Simulation summary

BEEF-vdW run on MgMn2Rh3 (P4/mmm, #123), (101) facet, 11.4 Å thick layer finished: magnetic moment per atom = 1.39 μB/atom
PBEsol+U+SOC run on cubic perovskite AlO3Pr finished: magnetic moment per atom = 0.39 μB/atom
HSE run on GeMnSc (Pnma, #62) (remark: not the ground state) finished: magnetic moment per atom = 1.31 μB/atom
GGA-PBEsol run on V2CoNiSi2 (R-3m), (11-20) surface, 3.8 Å film finished: magnetic moment per atom = 0.49 μB/atom
r²SCAN run on FeIn2S4 (I-42m, #121), (101) facet, 9.9 Å thick layer finished: magnetic moment per atom = 0.57 μB/atom
r²SCAN run on Zr2MnRh, (110) film, about 11 Å thick, with Ti for the outermost Mn finished: magnetic moment per atom = 0.24 μB/atom
GGA-PBEsol run on CoMn8 (I4/mmm, #139), (101) facet, 9.4 Å thick layer (remark: doubtful) finished: magnetic moment per atom = 0.30 μB/atom
HSEsol run on BiIrO6Sr2 (P-1, #2) (remark: not the ground state; doubtful) finished: magnetic moment per atom = 0.20 μB/atom
r²SCAN run on RhCo2NiAg2 (P1) finished: magnetic moment per atom = 0.92 μB/atom
GGA-PBEsol run on GdCrO4 (I41/amd), (110) surface, 10.1 Å film finished: magnetic moment per atom = 1.33 μB/atom
DFT-LDA run on CuGeO3 (C2/m), sheet, 2 layers (remark: not the ground state; doubtful: the run may have ended in a false, metastable or unconverged electronic or spin state) finished: magnetic moment per atom = 0.00 μB/atom
GGA-PBEsol run on As2Cr3Fe3Ge (P-62m, #189), (10-10) facet, 15.3 Å thick layer finished: magnetic moment per atom = 0.85 μB/atom
BEEF-vdW run on Rh8V, (100) film, ~8 Å thick ({110} of the parent cubic lattice), outermost Rh replaced by Co (remark: doubtful) finished: magnetic moment per atom = 0.75 μB/atom
GGA-PBEsol run on FeSbV (P63/mmc, #194) finished: magnetic moment per atom = 0.18 μB/atom
r²SCAN run on Ba, (0001) film, thickness ≈ 14 Å, Eu substituted for the outermost Ba finished: magnetic moment per atom = 4.15 μB/atom
r²SCAN run on GaNiO6Sn2 (R3, #146) finished: magnetic moment per atom = 0.16 μB/atom
GGA-PBEsol run on Co5NiRh2 (R3m, #160), (11-20) facet, 5.1 Å thick layer finished: magnetic moment per atom = 1.45 μB/atom
optPBE-vdW run on Ni4Zn (I4/m, #87), (100) facet, 8.3 Å thick layer finished: magnetic moment per atom = 0.35 μB/atom
GGA-PBEsol run on FeIr2Mg (Fm-3m, #225) finished: magnetic moment per atom = 1.02 μB/atom
HSE run on KO2Pr (R-3m, #166) finished: magnetic moment per atom = 0.50 μB/atom
r²SCAN run on NiPd5 (R32, #155) finished: magnetic moment per atom = 0.45 μB/atom
HSE06+D3(BJ) run on PS4V (C2/m, #12) finished: magnetic moment per atom = 0.33 μB/atom
GGA-PBEsol run on FeNi2 (P-62m, #189), (10-10) facet, 11.7 Å thick layer finished: magnetic moment per atom = 1.33 μB/atom
HSE run on Fe2NiPt3 (P4/mmm, #123), (110) facet, 7.6 Å thick layer (remark: doubtful: the run may have ended in a false, metastable or unconverged electronic or spin state) finished: magnetic moment per atom = 1.52 μB/atom
BLYP+SOC run on NiRh4Zn (C2/m, #12), (010) facet, 3.9 Å thick layer finished: magnetic moment per atom = 0.28 μB/atom
r²SCAN run on Co8Mn (I4/mmm, #139), (001) facet, 5.2 Å thick layer finished: magnetic moment per atom = 2.10 μB/atom
PBEsol+SOC run on PuRu (Pm-3m, #221) (remark: doubtful) finished: magnetic moment per atom = 1.91 μB/atom
GGA-PBEsol run on AlNi5 (P-62m, #189), (10-10) facet, 7.4 Å thick layer finished: magnetic moment per atom = 0.28 μB/atom
GGA-PBEsol run on AsMnMo (F-43m, #216), (110) facet, 5.9 Å thick layer finished: magnetic moment per atom = 0.27 μB/atom
AM05 run on B19 AuTi, (100) facet, 9.2 Å thick layer finished: magnetic moment per atom = 0.47 μB/atom
r²SCAN run on Mo2CoNi4Cu (P4/mmm) finished: magnetic moment per atom = 0.53 μB/atom
r2SCAN+rVV10 run on NaNiO2 (P21/c, #14), (010) facet, 6.0 Å thick layer finished: magnetic moment per atom = 0.25 μB/atom